Simulation summary

[r2SCAN+D3(BJ)] AlGa3InAs5 [No. 160]: computed direct band gap = 0.603 eV
[DFT-HSE06] elpasolite GaKCs2F6, at the lattice parameters of Rb2KGaF6: computed direct band gap = 8.890 eV
[DFT-HSE06] BaHOBr [No. 186], at the lattice parameters of SrHOBr: computed direct band gap = 6.311 eV
[AM05] 15R-SiC [R3m], +0.8% uniaxial strain along [11-20]: computed direct band gap = 3.131 eV [lab value: unstrained SiC (cubic, F-43m): smallest direct gap = 6.0 eV (300 K)]